DFT results

rhombohedral Bi2Se3 (R-3m) | the RPA on parting layers (on PBEsol's orbitals, with r²SCAN+rVV10's spacing and relaxation) | exfoliation energy by the RPA: 18.6 meV/Å²
LiCl·H2O (No. 51) | the RPA on parting layers (on PBEsol's orbitals, with r²SCAN+rVV10's spacing and relaxation) | exfoliation energy by the RPA: 50.0 meV/Å²